With r²SCAN with semicore states, we obtain for a Ga atom (bonded to 4 O at 1.81 to 1.89 Å) in a-InGaZnO4 (cooling rate 3 K/ps) (undefected host, quenched structure no. 2) (remark: such values missed their lab check; a learned potential made the glass) a quadrupole coupling C_Q of ⁷¹Ga of 10.0 MHz.